First-principles data

When orthorhombic Ba2YInO5 (Cmc21) is calculated with r²SCAN, the spontaneous polarisation is 44.1 μC/cm², the switching barrier upper bound is 78.6 meV/atom, the polar well depth upper bound is 78.6 meV/atom, the ideal switching field upper bound is 29.0 MV/cm and the non-polar reference's energy above the crystal is 78.6 meV/atom.
We ran r²SCAN on hexagonal ScAl3C3 (P63/mmc) and found that its spontaneous polarisation is 0.0 μC/cm².